Within DFT (r2SCAN), a neutral tin-on-gallium antisite defect in SnGaZnSb$_{3}$ (No. 44) (30-atom cell, from the pure elements) (remark: doubtful) is found to have a ΔE$_{f}$ of 0.82 eV.
Within hybrid DFT (HSE06), carbon-site nitrogen in CrTiC$_{2}$ (No. 194) (1 in 16) (remark: doubtful: it includes the strain energy of another functional's geometry) is found to have a ΔE$_{sub}$ of -1.09 eV.